Crystal, System, Method, Remark, Result
"(0001) face of wurtzite-structure ZnO after hydroxylation, carrying 5.6 OH bridges per nm²", "surface O atom (bonded to Zn, and to Sn of the adsorbate; accepting an H bond from O; 0.5 Å above the adsorbate-free surface's top heavy atom) beside the adsorbed product of the step O-H* + Sn(NMe2)4 → O-Sn(NMe2)3* + HNMe2, surface concentration Γ = 0.92 nm⁻²", r2SCAN+rVV10, the slab has an unscreened polarization field; the product may have lower forms, "d(O–Zn) 1.92 Å; length of the O-Sn bond to the adsorbed species 1.95 Å; accepted H-bond length (H···acceptor, O donor) 1.92 Å"
a-InGaZnO₄ with OH coverage of 6.9 nm⁻², "surface O atom (bonded to Zn and Ga, and to Si of the adsorbate; 0.4 Å below the adsorbate-free surface's top heavy atom) beside reacted SiH(NMe2)3 (split into C6H18N3Si (on O) and H (on Ga)), surface concentration Γ = 0.86 nm⁻²", r2SCAN+rVV10, "one small patch, and a learned potential made the glass; the surface is metastable, as it has a lower form; other products may be lower", d(O–Zn) 1.95 Å; d(O–Ga) 2.08 Å; length of the O-Si bond to the adsorbed species 1.65 Å